Simulation summary

1. güggenite (MgCu₂O₃): r²SCAN+D3(BJ)-ATM density of states within about 0.4 eV of the Fermi energy 0.338 states/eV per atom